Calculated properties

crystal & system & method & remark & result \\
\hline
lanthanum aluminate (10-14) [R-3c] covered by indium monotelluride (110) [Fm-3m] & - & r2SCAN+rVV10 with HSE06 band edges & this method failed a lab check: a barrier's change between two metals on one substrate & Schottky barrier Φ$_n$ 1.94 eV; Schottky barrier Φ$_p$ 3.30 eV \\
aluminum fluoride (01-12) [R-3c] covered by V$_2$GaC(0001) [P6$_3$/mmc] & - & r2SCAN+rVV10 with HSE06 band edges & this method failed a lab check: a barrier's change between two metals on one substrate & Schottky barrier Φ$_n$ 3.26 eV; Schottky barrier Φ$_p$ 7.48 eV \\
film of Al$_{0.9}$P$_{0.1}$O$_{1.6}$ on 4H-SiC & - & r2SCAN with hybrid band edges & a learned potential made the glass; this method failed a lab check: barrier for electrons & conduction-band offset ΔE$_c$ (Al$_{0.9}$P$_{0.1}$O$_{1.6}$ minus 4H-SiC) 1.355 eV \\
Pmmn Cu3Al(001) on P4mm BaTiO3(100) & - & r2SCAN+rVV10 with HSE06 band edges & this method failed a lab check: a barrier's change between two metals on one substrate & Schottky barrier Φ$_n$ 0.15 eV; Schottky barrier Φ$_p$ 3.13 eV \\
zirconia(001) (tetragonal zirconia type)/chromium(110) interface & - & r2SCAN+rVV10 with HSE06 band edges & - & Schottky barrier Φ$_n$ 1.17 eV \\
iron borate (10-14) [R-3c] covered by zirconium nitride (100) [Fm-3m] & - & r2SCAN+rVV10 with HSE06 band edges & this method failed a lab check: a barrier's change between two metals on one substrate & Schottky barrier Φ$_n$ 1.02 eV; Schottky barrier Φ$_p$ 2.71 eV \\
film of boron oxide on Ga$_2$AsP & - & r2SCAN with hybrid band edges & a learned potential made the glass; this method failed its lab check & conduction-band offset ΔE$_c$ (B$_2$O$_3$ minus Ga$_2$AsP) 4.107 eV; valence-band offset ΔE$_v$ (barrier for holes from Ga$_2$AsP into B$_2$O$_3$) 4.462 eV \\
gallium nitride (000-1)–Nb$_3$Pb interface & - & r2SCAN with HSE06 band edges & this method failed its lab check & Schottky barrier Φ$_n$ 0.99 eV; Schottky barrier Φ$_p$ 2.16 eV \\
gallium oxide (0001) [R-3c] covered by Bi$_3$Se$_4$(0001) [R-3m] & - & r2SCAN+rVV10 with HSE06 band edges & this method failed a lab check: a barrier's change between two metals on one substrate & Schottky barrier Φ$_n$ 2.03 eV; Schottky barrier Φ$_p$ 2.60 eV \\
monolayer arsenene on Fe(110) & - & r2SCAN+rVV10 with HSE06 band edges & this method failed a lab check: a barrier's change between two contacts, against spectra & Schottky barrier Φ$_n$ 0.787 eV; Schottky barrier Φ$_p$ 1.318 eV \\
F-terminated diamond(110)–LaPd$_5$ interface & - & r2SCAN with HSE06 band edges & this method failed its lab check & Schottky barrier Φ$_n$ 0.25 eV; Schottky barrier Φ$_p$ 5.05 eV \\
β-Ga$_2$O$_3$(100)–TiCu interface & - & r2SCAN with HSE06 band edges & this method failed its lab check & Schottky barrier Φ$_n$ -0.03 eV; Schottky barrier Φ$_p$ 4.22 eV \\
tungsten diselenide monolayer supported on Nb$_2$CS$_2$ & - & r2SCAN+rVV10 with HSE06 band edges & this method failed a lab check: a barrier's change between two contacts, against spectra & Schottky barrier Φ$_n$ 1.84 eV; Schottky barrier Φ$_p$ -0.091 eV \\
gallium nitride (0001)–Be$_2$Fe interface & - & r2SCAN with HSE06 band edges & this method failed its lab check & Schottky barrier Φ$_n$ 0.43 eV; Schottky barrier Φ$_p$ 2.72 eV \\
Fm-3m TiN(100) on Fd-3m MgAl2O4(100) & - & r2SCAN+rVV10 with HSE06 band edges & this method failed a lab check: a barrier's change between two metals on one substrate & Schottky barrier Φ$_n$ 2.55 eV; Schottky barrier Φ$_p$ 4.72 eV \\
barium tritelluride (100) [P-42$_1$m] covered by NbRu(111) [P4/mmm] & - & r2SCAN+rVV10 with HSE06 band edges & this method failed a lab check: a barrier's change between two metals on one substrate & Schottky barrier Φ$_n$ 1.04 eV; Schottky barrier Φ$_p$ 0.34 eV \\
lanthanum aluminate (110) [Pm-3m] covered by ZrRh$_3$(110) [Pm-3m] & - & r2SCAN+rVV10 with HSE06 band edges & this method failed a lab check: a barrier's change between two metals on one substrate & Schottky barrier Φ$_n$ 1.20 eV; Schottky barrier Φ$_p$ 3.66 eV \\
Mg$_2$PN$_3$(100) [Cmc2$_1$] covered by dinickel silicide (001) [Pnma] & - & r2SCAN+rVV10 with HSE06 band edges & this method failed a lab check: a barrier's change between two metals on one substrate & Schottky barrier Φ$_n$ 3.12 eV; Schottky barrier Φ$_p$ 2.03 eV \\
substitutional Mg on the Ga site at the NiAl(001)/GaAs(001) interface & areal density 1.56 × 10¹⁴ cm⁻² & HSE06 & a lone dopant may differ; an idealized interface; the same calculation in r2SCAN failed its lab check on Si and Ge & n-type Schottky barrier height 0.82 eV; Schottky barrier height for holes 0.53 eV \\
gadolinium orthogallate (110) [Pnma] covered by ditungsten carbide (010) [Pbcn] & - & r2SCAN+rVV10 with HSE06 band edges & this method failed a lab check: a barrier's change between two metals on one substrate; 4f levels left out & Schottky barrier Φ$_n$ 1.76 eV; Schottky barrier Φ$_p$ 4.07 eV \\
boron arsenide (001)–AuIn$_2$ interface & - & r2SCAN with HSE06 band edges & this method failed its lab check & Schottky barrier Φ$_n$ 1.34 eV; Schottky barrier Φ$_p$ 0.43 eV \\
silicon nitride (10−10) (β-silicon nitride type)/Pt$_3$Sn(111) interface & - & r2SCAN+rVV10 with HSE06 band edges & - & Schottky barrier Φ$_n$ 3.71 eV \\
boron arsenide (100) [F-43m] covered by ruthenium dioxide (110) [P4$_2$/mnm] & - & r2SCAN+rVV10 with HSE06 band edges & this method failed a lab check: a barrier's change between two metals on one substrate & Schottky barrier Φ$_n$ 1.57 eV; Schottky barrier Φ$_p$ 0.19 eV \\
O-terminated diamond(100)–niobium nitride interface & - & r2SCAN with HSE06 band edges & this method failed its lab check & Schottky barrier Φ$_n$ 3.28 eV; Schottky barrier Φ$_p$ 2.02 eV \\